Simulation summary

crystal  symmetry  measured  method  remark  formation energy [eV per atom]
tetragonal Mg₂LiP₂  I4/mmm, no. 139  -  r2SCAN+rVV10  -  -0.4
In2Ni  I4/mcm  -  PBEsol  -  -0.2
trigonal Zr₂HfC₃  P3̄m1, no. 164  -  PET-OMat-S (machine-learned potential)  -  -0.9
trigonal HgCdSe₂  P3m1, no. 156  -  PBE+D3(BJ)  -  -0.4
hexagonal In₂AgNi₃  P6̄m2, no. 187  -  r2SCAN  -  0.0
cubic GaAl₃Au₂  Pn3̄m, no. 224  -  PBEsol  -  -0.4
tetragonal W₂TaTi  P4/mmm, no. 123  -  PET-OMat-S (machine-learned potential)  -  0.0
rhombohedral LiO₃Br  R3m, no. 160  LiO3Br (phase not stated): formation enthalpy = -356.4 kJ/mol (single crystal, 298 K)  PBE  doubtful: it includes the strain energy of another functional's geometry  -0.5
trigonal RuTaCN  P3m1, no. 156  -  LDA  -  -0.1
tetragonal TaGe₃  I4/mmm, no. 139  -  vdW-DF2  doubtful: it includes the strain energy of another functional's geometry  0.7
hexagonal In₃Ag  P6̄m2, no. 187  -  PET-OMat-S (machine-learned potential)  -  0.0
MgCuO2  R3m  -  MACE-MPA-0 (machine-learned potential)  -  -1.6